Calculated properties

V3GaN [Cmcm]
functional: DFT-PBEsol
electronic density of states near the Fermi level (within about 0.4 eV): 0.789 states/eV per atom

HfNb2V3N6 [P3m1], neutral Hf-on-Nb antisite (Hf_Nb) (site 2 of 2), supercell size: 48 atoms
functional: DFT-HSE06
electronic density of states near the Fermi level (within about 0.4 eV): 0.233 states/eV per atom

Mg7Zn2Al2 [C2/m]
functional: DFT-PBEsol
Debye characteristic temperature from elastic data: 337.0 K

RuRhCo [P3m1], neutral Ru-on-Co antisite (RuCo), supercell size: 27 atoms
functional: DFT-PBEsol
average outward displacement of the defect's nearest neighbors: 0.013 Å
maximum host-atom displacement: 0.014 Å

VNi3Se4 [P-43m], Cr atom occupying a vanadium lattice site (Cr_V), on 1 of 4 sublattice sites
functional: AM05
electronic density of states near the Fermi level (within about 0.4 eV): 0.877 states/eV per atom
spin polarization ratio near the Fermi energy: -0.29 %
net μ_spin per cell: 0.193 Bohr magnetons
largest local spin magnetic moment μ_spin: 0.026 Bohr magnetons

Li8Ba2Bi3Sb [Pm]
functional: DFT-PBEsol
calculated bandgap: 0.35 eV

CuNb2Se6 [C2/m], sheet, 2 layers
functional: HSE06+D3(BJ)
calculated bandgap: 0.00 eV

Ti3Nb2Al2C3 [R-3m], neutral Ti-on-Al antisite (TiAl), 40-atom supercell, referenced to the pure elements
functional: WC
remark: doubtful: it includes the strain energy of another functional's geometry
formation energy E_f: 1.18 eV

In6AsSb5 [C2], Sn substituting for As, 1 in 4
functional: DFT-r2SCAN
lattice constant a: 6.499 Å
b-axis lattice constant: 19.48 Å
unit cell dimension c: 6.495 Å
average distance from the dopant site to its 4 nearest neighbors: 2.788 Å
ΔV/V (per-atom volumes): 0.494 %

TiPt3S3Te3Se2 [Cm]
functional: vdW-DF
electronic density of states near the Fermi level (within about 0.4 eV): 0.234 states/eV per atom

Nb8Ni [I4/mmm]
functional: DFT-PBEsol
volume: 16.8 Å³ per atom

Mn2ZrWO8 [Cmmm], (100) surface, 9.7 Å film
functional: DFT-r2SCAN
remark: not the ground state
work function φ: 5.83 eV